DFT-r2SCAN run on La-In-Ga compound La4In3Ga [P4/mmm] finished: reflectance (λ = 450 nm) = 59 %, reflectance (λ = 550 nm) = 63 %, reflectance (λ = 633 nm) = 58 %, reflectance (λ = 650 nm) = 58 %
DFT-r2SCAN run on Co-Ir compound CoIr3 [I4/mmm] finished: bare plasma frequency ω_pl = 6.37 eV, rms band velocity at the Fermi level = 5.50 ×10⁵ m/s, product of electrical resistivity ρ and carrier mean free path λ = 7.23 ×10⁻¹⁶ Ω m², minimum plasma frequency = 5.69 eV, plasma frequency along the direction where it is highest = 6.68 eV, ρλ product along the best axis = 6.76 ×10⁻¹⁶ Ω m²